Within PBEsol ΔSCF on HSE06 geometries, a Si atom (bonded to 2 O at 1.64 to 1.67 Å and 2 Si at 2.33 to 2.38 Å; 2.4 Å from the defect's centre; 0.8 Å into the Si from the interface) at a Si vacancy (charge -1; spin moment 1 μB; 1.0 Å into the Si from the interface) in a stack of SiO2 film on the Si(110) substrate (remark: atoms' shifts narrowly missed their lab check; one small model of the interface; the mean of any spin-split line; the frozen core made Si's shifts 12% too large in test molecules) is found to have a defect-induced shift in the Si 2p binding energy of the same atom of 0.67 eV.